ordered Ge$_{0.5}$Sn$_{0.5}$O$_{2}$ in C2
functional: MACE-MPA-0 (machine-learned potential)
mean atomic volume: 20.1 Å³ per atom